First-principles data

Formula  Space group  System  Functional  Mean atomic volume [Å³/atom]
Al5HfN6  C2/m  -  DFT-r2SCAN  9
SrWF6  Fm-3m  initialized in the I4/m phase  BEEF-vdW  22